indium gallium aluminum antimonide (InGaAl2Sb4) (#1), ordered, space group P1, 58% unlike pairs / DFT (LDA) (remark: doubtful: it includes the strain energy of another functional's geometry) / energy of formation -0.1 eV/atom
Nb2CN (#12), uniaxial [100] strain of +4.5% / DFT (r2SCAN) / density of states within about 0.4 eV of the Fermi level 0.330 states/eV per atom / energy relative to the unstrained cell 28.68 meV/atom / uniaxial stress, positive in tension 16.88 GPa